Computed values

| Compound | System | Theory | Remark | Result |
|---|---|---|---|---|
| single Nb adatom at a step running parallel to the close-packed rows of Nb(110) | - | RPBE | the same calculation in r2SCAN+rVV10 missed its lab check on barriers; the slab's magnetism may be an artefact | hopping activation energy on the upper side of the step, on the terrace 0.241 eV; ledge diffusion barrier, hopping at the foot of the step 0.357 eV; hopping barrier for interlayer transport down the step, measured from the upper-edge site 1.518 eV; EES (hopping), descent saddle relative to terrace saddle 1.069 eV; step-edge exchange barrier for downward transport, referenced to the adatom at the upper edge 0.302 eV; Ehrlich–Schwoebel barrier for exchange (step-descent saddle energy minus terrace saddle energy) -0.147 eV |
| gas-phase reaction MoOCl3F + HF → MoOCl2F2 + HCl | - | ωB97X-D3(BJ) | - | S(products) − S(reactants) at 298 K and 1 bar -4.0 J/(mol K); change in zero-point energy on reaction -3.9 kJ/mol |
| the reaction Mo(C6H6)(CO)3* → Mo(CO)3* + C6H6* on Mo(110) precovered with 11.4 H per nm² | 1.75 nm² cell | r2SCAN+rVV10//rev-vdW-DF2 | the same calculation in rev-vdW-DF2 missed its lab check on clean surfaces' barriers; the surface itself rearranges; only an estimate, as no saddle converged | transition-state energy relative to the adsorbed reactant 4.58 eV; energy of the activated complex relative to the reactant in the gas phase -0.51 eV |
| a-In-Zn-O (cation ratio In:Zn = 1:2) | O atom (bonded to 4 Zn; 2.81 Å from the defect) at an O vacancy (charge +2; the missing O was bonded to 2 In and 2 Zn; nearest metals Zn at 2.3 Å, Zn at 2.3 Å, In at 2.7 Å, In at 3.0 Å and Zn at 3.0 Å) | DFT-r2SCAN | not checked against measurements; a learned potential made the glass; without the cell's charged background, about 0.2 eV higher per unit of positive charge; with the core hole its sign may differ | initial-state chemical shift of the O 1s binding energy from its mean in the defect-free film 0.32 eV; O 1s binding energy shift in the initial-state approximation, relative to the same atom without the defect 0.52 eV |